Formula, Space group, Case, Theory, Result
rhombohedral Zn5Mg2S5Se2, R3m, -, HSE06, calculated smallest direct gap 2.847 eV
orthorhombic Ca2CO4, Pnma, on the lattice of Ca2SiO4, r2SCAN, hole mass (harmonic mean over directions) 2.422 m_e